Simulation summary

ferroelectric LiTaO3 in R3c, Cu on Li's site by r2SCAN with HSE06 band edges (remark: such peaks were too low in GaN; this method missed its lab check on levels) → PL peak position for radiative hole capture by the 0 charge state 1.77 eV
Si2ON2 in Cmc21, In on Si's site by r2SCAN with HSE06 band edges + a polaron self-interaction correction (remark: such peaks were too low in GaN; this method missed its lab check on levels) → emission maximum assuming radiative electron capture by a center of charge 0 4.16 eV
β-SiC, Li_Si by r2SCAN with HSE06 band edges (remark: such peaks were too low in GaN) → PL peak position for radiative hole capture by the -1 charge state 1.06 eV
cubic Sc2O3 in Ia-3, B on Sc's site, on the 24d site with 6 O neighbours at a mean 2.12 Å by r2SCAN with HSE06 band edges + a polaron self-interaction correction (remark: such peaks were too low in GaN) → emission maximum assuming radiative electron capture by a center of charge +1 3.37 eV